Simulation summary

GGA-PBEsol predicts that the point defect V(Rh)× in spinel MnRh2O4 (28-atom cell) has a mean outward NN displacement Δr around the defect of 0.193 Å and a maximum atomic displacement in the host lattice of 0.237 Å.

GGA-PBEsol predicts that the point defect Ba(La) in LaVGe3 in P6_3/mmc, #194 (1 in 6) has a substitution energy E_sub of 1.11 eV.